Calculated properties

Task: estimate the HSE06@PBE result for La<sub>2</sub>YTaO<sub>7</sub> (Cmmm, No. 65).
Answer: calculated band gap 4.88 eV

Task: estimate the LAK result for NiAg<sub>3</sub> (P4/mmm, No. 123) (-1% uniaxial strain along [110]).
Answer: calculated band gap 0.00 eV

Q: What does HSE06@PBE give for In<sub>2</sub>Al<sub>2</sub>S<sub>5</sub>O (C2, No. 5) (-1% uniaxial strain along [100])?
A: The calculated band gap is 1.71 eV.

Task: estimate the PBE result for ordered Hf<sub>0.5</sub>Ti<sub>1.5</sub>N (Amm2, No. 38) (-0.5% biaxial strain in the (010) plane).
Answer: calculated band gap 0.00 eV

Q: What does HSEsol give for Ge<sub>2</sub>VBiS<sub>5</sub> (P3m1, No. 156) (at 6 GPa) (remark: doubtful: the step to a band edge, which was taken from another method's bands, may not hold here)?
A: The calculated band gap is 0.27 eV.

Task: estimate the TPSS result for ordered Rb<sub>0.5</sub>K<sub>0.5</sub>NbO<sub>3</sub> (P4/mmm, No. 123) (+1.6% uniaxial strain along [001]).
Answer: calculated band gap 1.54 eV

Q: What does r2SCAN give for Sr2HfPbO6 (Fm-3m) (at 1.5 GPa)?
A: The calculated band gap is 3.31 eV.

Task: estimate the HSE06@PBE result for W<sub>2</sub>MoO<sub>9</sub> (Cmmm, No. 65) (-0.75% uniaxial strain along [010]).
Answer: calculated band gap 1.87 eV

Task: estimate the optB88-vdW result for K2TaNbS6 (Fm-3m).
Answer: calculated band gap 0.00 eV

Q: What does HSE06@PBE give for Mg4SnSiO8 (F-43m)?
A: The calculated band gap is 5.04 eV.

Task: estimate the HSE06@PBE result for InBNP (P-6m2) (at 1 GPa).
Answer: calculated band gap 1.31 eV

Q: What does HSE06@PBE give for ordered In<sub>0.5</sub>Ga<sub>0.5</sub>P<sub>0.5</sub>As<sub>0.5</sub> (R3m, No. 160)?
A: The calculated band gap is 0.74 eV.

Q: What does PBE0 give for A-type Sc<sub>2</sub>O<sub>3</sub>?
A: The calculated band gap is 6.00 eV.
Experiment gives Sc2O3 (cubic, Ia-3) a band gap of 6.0 eV.

Task: estimate the HSEsol result for a 2D sheet of HfSnSe<sub>4</sub> (-1% biaxial strain in its plane) (remark: doubtful: the step to a band edge, which was taken from another method's bands, may not hold here).
Answer: calculated band gap 0.00 eV

Q: What does HSE06@PBE give for InGaSeTe (R3m)?
A: The calculated band gap is 0.87 eV.

Task: estimate the HSE06@PBE result for CaPbHf2O6 (P4/mmm).
Answer: calculated band gap 4.44 eV

Q: What does PBE give for SrO (Fm-3m, No. 225) (on the lattice of BaO)?
A: The calculated band gap is 2.38 eV.
When unstrained SrO (phase not stated) is measured, the band gap is 5.7 eV (indirect, approximate).

Task: estimate the GW (G₀W₀@PBE) result for SrCd<sub>2</sub>As<sub>2</sub> (P-3m1, No. 164).
Answer: calculated band gap 0.73 eV

Q: What does PBE0@PBE give for a 2D sheet of InSe (+2% biaxial strain in its plane)?
A: The calculated band gap is 2.33 eV.

Task: estimate the rev-vdW-DF2 result for B<sub>2</sub>NP (C2/m, No. 12).
Answer: calculated band gap 0.43 eV

Task: estimate the GW (G₀W₀@PBE) result for SnPbSTe (Pmn21) (-1% biaxial strain in the (010) plane).
Answer: calculated band gap 0.24 eV

Q: What does r2SCAN give for Zr3HfO8 (P-4m2)?
A: The calculated band gap is 4.69 eV.

Q: What does PBEsol give for PbCdSeTe (Amm2) (at 4 GPa)?
A: The calculated band gap is 0.00 eV.

Q: What does r2SCAN give for Ti2Pt2GeSi (Pmn21) (+1% uniaxial strain along [010], other dimensions held)?
A: The calculated band gap is 0.00 eV.

Task: estimate the HSE06@PBE result for ordered In<sub>0.25</sub>Ga<sub>0.25</sub>Al<sub>0.5</sub>N (Cm, No. 8).
Answer: calculated band gap 2.73 eV

Q: What does GW (G₀W₀@PBE) give for GaInBN<sub>3</sub> (P3m1, No. 156)?
A: The calculated band gap is 1.53 eV.

Task: estimate the HSE06@PBE result for Ca2SeSO6 (Pmn21) (+3.6% biaxial strain in the (001) plane).
Answer: calculated band gap 5.79 eV

Task: estimate the HSE06@PBE result for S3Cl2 (P21/c).
Answer: calculated band gap 2.72 eV

Q: What does GW (G₀W₀@PBE) give for ScAlN2 (P3m1)?
A: The calculated band gap is 3.94 eV.

Q: What does rev-vdW-DF2 give for Sn<sub>2</sub>MgS<sub>3</sub> (P4/nmm, No. 129)?
A: The calculated band gap is 0.51 eV.

Task: estimate the r2SCAN result for cubic perovskite YAlO3 (Pm-3m).
Answer: calculated band gap 3.41 eV

Q: What does PBE give for GeSnO2 (Cmc21) (on the lattice of CdSnO2)?
A: The calculated band gap is 1.19 eV.